| crystal | symmetry | case | theory | remark | net spin moment of the cell [μB] | largest spin moment on one atom [μB] |
|---|---|---|---|---|---|---|
| WAlO4 | C2/m | Fe_Al defect, sublattice concentration 1/8 | r²SCAN | doubtful | 5 | 3.939 |